Computed values

crystal; space group; case; functional; Einstein frequency along the stiffest axis (all other atoms fixed) [cm^-1]; single-atom vibrational frequency along the axis of intermediate stiffness with all other atoms frozen [cm^-1]; ν̃_E (softest axis, all other atoms fixed) [cm^-1]
hexagonal gallium mononitride; -; As atom occupying a N lattice site neighboring a B atom occupying a Ga lattice site (As_N–B_Ga), charge +2, C1 symmetry, atom: the defect's B, with 3 N and 1 As as neighbours; r2SCAN meta-GGA; 785; 781; 563
wurtzite AlN; P63mc; B on Al's site next to Hf on Al's site, charge +1, C1 symmetry, atom: the defect's B, with 4 N as neighbours; r2SCAN meta-GGA; 650; 615; 577